Within HSE06, oxygen vacancy with incorporated nitrogen near the interface between amorphous HfO2 and the amorphous In2O3 beneath it (1.3 Å into the amorphous In2O3 from interface 1) (remark: one site in one model; a nearby site is lower; a lower state of another sort isn't counted; a lower structure may be missing; the passivant doesn't stay bonded at the defect; includes a wider rearrangement of the stack; an unsure charge correction; not checked against measurements) is found to have a reaction energy of passivation with N2 as the atomic reservoir, EF at midgap of amorphous In2O3 (negative if exothermic) of -0.93 eV and a reaction energy for passivating the defect with NH3 and liberating 3/2 H2, Fermi level at the middle of the amorphous In2O3 band gap (exothermic negative) of 0.18 eV.